{"compound": "gaseous BH2(NH2)", "system": "name: aminoborane", "method": "G0W0@ωB97X-D3(BJ)//ωB97X-D3(BJ)", "EB of occupied level 1 (numbered from the HOMO, degenerate levels grouped) [eV]": 11.5, "EB of occupied level 2 (numbered from the HOMO, degenerate levels grouped) [eV]": 12.2, "EB of occupied level 3 (numbered from the HOMO, degenerate levels grouped) [eV]": 14.3, "EB of occupied level 4 (numbered from the HOMO, degenerate levels grouped) [eV]": 17.8, "EB of occupied level 5 (numbered from the HOMO, degenerate levels grouped) [eV]": 18.2}
{"compound": "gaseous Co(SiH3)", "system": "name: (silyl)cobalt", "method": "G0W0@ωB97X-D3(BJ)//ωB97X-D3(BJ)", "remark": "not checked against measurements", "EB of occupied level 1 (numbered from the HOMO, degenerate levels grouped) [eV]": 7.5, "EB of occupied level 2 (numbered from the HOMO, degenerate levels grouped) [eV]": 8.3, "EB of occupied level 3 (numbered from the HOMO, degenerate levels grouped) [eV]": 8.5, "EB of occupied level 4 (numbered from the HOMO, degenerate levels grouped) [eV]": 9.2, "EB of occupied level 5 (numbered from the HOMO, degenerate levels grouped) [eV]": 9.8, "EB of occupied level 6 (numbered from the HOMO, degenerate levels grouped) [eV]": 10.1}
{"compound": "gaseous OCH2CF3", "system": "name: 2,2,2-trifluoroethoxyl radical", "method": "G0W0@ωB97X-D3(BJ)//ωB97X-D3(BJ)", "remark": "not checked against measurements", "EB of occupied level 1 (numbered from the HOMO, degenerate levels grouped) [eV]": 11.8, "EB of occupied level 2 (numbered from the HOMO, degenerate levels grouped) [eV]": 12.5, "EB of occupied level 3 (numbered from the HOMO, degenerate levels grouped) [eV]": 13.7, "EB of occupied level 4 (numbered from the HOMO, degenerate levels grouped) [eV]": 15.3, "EB of occupied level 5 (numbered from the HOMO, degenerate levels grouped) [eV]": 15.6, "EB of occupied level 6 (numbered from the HOMO, degenerate levels grouped) [eV]": 15.9}
{"compound": "gaseous ZrCl", "system": "name: zirconium monochloride", "method": "G0W0@ωB97X-D3(BJ)//ωB97X-D3(BJ)", "remark": "not checked against measurements; a ground state's spin is unsure", "EB of occupied level 1 (numbered from the HOMO, degenerate levels grouped) [eV]": 6.9, "EB of occupied level 2 (numbered from the HOMO, degenerate levels grouped) [eV]": 7.0, "EB of occupied level 3 (numbered from the HOMO, degenerate levels grouped) [eV]": 11.3, "EB of occupied level 4 (numbered from the HOMO, degenerate levels grouped) [eV]": 12.0, "EB of occupied level 5 (numbered from the HOMO, degenerate levels grouped) [eV]": 23.6, "EB of occupied level 6 (numbered from the HOMO, degenerate levels grouped) [eV]": 35.4}
{"compound": "gaseous WCl2Br3", "system": "name: tribromodichlorotungsten", "method": "G0W0@ωB97X-D3(BJ)//ωB97X-D3(BJ)", "remark": "not checked against measurements", "EB of occupied level 1 (numbered from the HOMO, degenerate levels grouped) [eV]": 8.5, "EB of occupied level 2 (numbered from the HOMO, degenerate levels grouped) [eV]": 10.1, "EB of occupied level 3 (numbered from the HOMO, degenerate levels grouped) [eV]": 10.3, "EB of occupied level 4 (numbered from the HOMO, degenerate levels grouped) [eV]": 10.9, "EB of occupied level 5 (numbered from the HOMO, degenerate levels grouped) [eV]": 11.1, "EB of occupied level 6 (numbered from the HOMO, degenerate levels grouped) [eV]": 11.3}
{"compound": "gaseous MoHCl4", "system": "name: tetrachlorohydridomolybdenum", "method": "G0W0@ωB97X-D3(BJ)//ωB97X-D3(BJ)", "remark": "not checked against measurements", "EB of occupied level 1 (numbered from the HOMO, degenerate levels grouped) [eV]": 9.1, "EB of occupied level 2 (numbered from the HOMO, degenerate levels grouped) [eV]": 10.8, "EB of occupied level 3 (numbered from the HOMO, degenerate levels grouped) [eV]": 11.7, "EB of occupied level 4 (numbered from the HOMO, degenerate levels grouped) [eV]": 11.9, "EB of occupied level 5 (numbered from the HOMO, degenerate levels grouped) [eV]": 12.8, "EB of occupied level 6 (numbered from the HOMO, degenerate levels grouped) [eV]": 12.9}
{"compound": "gaseous Te(SiMe3)", "system": "name: (trimethylsilyl)tellurium", "method": "G0W0@ωB97X-D3(BJ)//ωB97X-D3(BJ)", "remark": "not checked against measurements", "EB of occupied level 1 (numbered from the HOMO, degenerate levels grouped) [eV]": 7.9, "EB of occupied level 2 (numbered from the HOMO, degenerate levels grouped) [eV]": 8.3, "EB of occupied level 3 (numbered from the HOMO, degenerate levels grouped) [eV]": 9.2, "EB of occupied level 4 (numbered from the HOMO, degenerate levels grouped) [eV]": 9.6, "EB of occupied level 5 (numbered from the HOMO, degenerate levels grouped) [eV]": 9.9, "EB of occupied level 6 (numbered from the HOMO, degenerate levels grouped) [eV]": 11.3}
{"compound": "gaseous BMe(NMe3)", "system": "name: methyl(trimethylamine)boron", "method": "G0W0@ωB97X-D3(BJ)//ωB97X-D3(BJ)", "EB of occupied level 1 (numbered from the HOMO, degenerate levels grouped) [eV]": 5.9, "EB of occupied level 2 (numbered from the HOMO, degenerate levels grouped) [eV]": 11.1, "EB of occupied level 3 (numbered from the HOMO, degenerate levels grouped) [eV]": 13.4, "EB of occupied level 4 (numbered from the HOMO, degenerate levels grouped) [eV]": 13.8, "EB of occupied level 5 (numbered from the HOMO, degenerate levels grouped) [eV]": 14.2, "EB of occupied level 6 (numbered from the HOMO, degenerate levels grouped) [eV]": 15.0}
{"compound": "gaseous c-C5F10", "system": "name: decafluorocyclopentane", "method": "G0W0@ωB97X-D3(BJ)//ωB97X-D3(BJ)", "EB of occupied level 1 (numbered from the HOMO, degenerate levels grouped) [eV]": 13.2, "EB of occupied level 2 (numbered from the HOMO, degenerate levels grouped) [eV]": 15.4, "EB of occupied level 3 (numbered from the HOMO, degenerate levels grouped) [eV]": 16.1, "EB of occupied level 4 (numbered from the HOMO, degenerate levels grouped) [eV]": 16.4, "EB of occupied level 5 (numbered from the HOMO, degenerate levels grouped) [eV]": 17.0, "EB of occupied level 6 (numbered from the HOMO, degenerate levels grouped) [eV]": 17.7}
{"compound": "gaseous As(vinyl)", "system": "name: vinylarsenic", "method": "G0W0@ωB97X-D3(BJ)//ωB97X-D3(BJ)", "remark": "not checked against measurements", "EB of occupied level 1 (numbered from the HOMO, degenerate levels grouped) [eV]": 8.4, "EB of occupied level 2 (numbered from the HOMO, degenerate levels grouped) [eV]": 8.9, "EB of occupied level 3 (numbered from the HOMO, degenerate levels grouped) [eV]": 10.7, "EB of occupied level 4 (numbered from the HOMO, degenerate levels grouped) [eV]": 10.7, "EB of occupied level 5 (numbered from the HOMO, degenerate levels grouped) [eV]": 11.3, "EB of occupied level 6 (numbered from the HOMO, degenerate levels grouped) [eV]": 11.3}
{"compound": "gaseous MoO(Me-amd)2", "system": "name: bis(N,N'-dimethylacetamidinato)oxomolybdenum", "method": "G0W0@ωB97X-D3(BJ)//ωB97X-D3(BJ)", "remark": "not checked against measurements", "EB of occupied level 1 (numbered from the HOMO, degenerate levels grouped) [eV]": 5.8, "EB of occupied level 2 (numbered from the HOMO, degenerate levels grouped) [eV]": 7.8, "EB of occupied level 3 (numbered from the HOMO, degenerate levels grouped) [eV]": 8.3, "EB of occupied level 4 (numbered from the HOMO, degenerate levels grouped) [eV]": 9.7, "EB of occupied level 5 (numbered from the HOMO, degenerate levels grouped) [eV]": 10.5, "EB of occupied level 6 (numbered from the HOMO, degenerate levels grouped) [eV]": 10.8}
{"compound": "gaseous SiMe3(StBu)", "system": "name: (tert-butanethiolato)trimethylsilane", "method": "G0W0@ωB97X-D3(BJ)//ωB97X-D3(BJ)", "EB of occupied level 1 (numbered from the HOMO, degenerate levels grouped) [eV]": 8.7, "EB of occupied level 2 (numbered from the HOMO, degenerate levels grouped) [eV]": 10.0, "EB of occupied level 3 (numbered from the HOMO, degenerate levels grouped) [eV]": 10.7, "EB of occupied level 4 (numbered from the HOMO, degenerate levels grouped) [eV]": 11.1, "EB of occupied level 5 (numbered from the HOMO, degenerate levels grouped) [eV]": 11.5, "EB of occupied level 6 (numbered from the HOMO, degenerate levels grouped) [eV]": 12.1}